{"compound": "trigonal Al2SeO6", "space_group": "P321", "method": "hybrid DFT (HSE06)", "computed band gap [eV]": 4.60}
{"compound": "rhombohedral intermetallic Na2Li2SrBi2", "space_group": "R-3m", "method": "G0W0 with spin-orbit coupling", "computed band gap [eV]": 0.77}